[PBEsol] Al3InP3Sb (space group P3m1), on the lattice of InGa3P3Sb: computed VBM–CBM gap = 0.35 eV